With HSE, we obtain for NaZnVO4 [I-4] a calculated energy band gap of 4.89 eV.

Calculations on orthorhombic BiSeBr [Pnma] with HSE yield a calculated energy band gap of 2.25 eV. As measured, it has an optical gap of 1.54 eV (light polarised E perpendicular to c).

With DD-RSH-CAM with spin-orbit coupling, we obtain for orthorhombic Cs₂Hg₃Se₄ [Ibam] a calculated energy band gap of 2.76 eV. In the lab, it shows a band gap of 2.1 eV.

Calculations on cubic Lu₂ZnS₄ [Fd3̄m] with HSE yield a calculated energy band gap of 1.72 eV. As measured, Lu2ZnS4 (olivine type, Pnma) has a band gap of 3.7 eV.